Calculated properties

1. hafnium(10-11) (P6_3/mmc)/Pd3S(110) (Cmcm), fit 4: r2SCAN+rVV10 work of interfacial separation 4.84 J/m2, shortest interatomic distance across the interface 2.45 Å, work function of Hf minus that of Pd3S -0.891 eV
2. Y5C2Te3 in P6_3/mmc: r2SCAN+rVV10 theoretical density 6.01 g/cm3, formation energy ΔEcp relative to the most competing phases 23 meV per atom, cohesive energy of the solid 5.65 eV atom⁻¹, total density of states (TDOS) at EF 0.32 per eV per atom
3. Fm-3m MgO(100) on P4/nmm AgLaOS(001), fit 2: r2SCAN+rVV10 shortest interatomic distance across the interface 2.38 Å
4. NaLa2CuGa2Ta2O12 in P4_2/n, (101)-oriented surface: r2SCAN specific surface energy 1.21 J/m2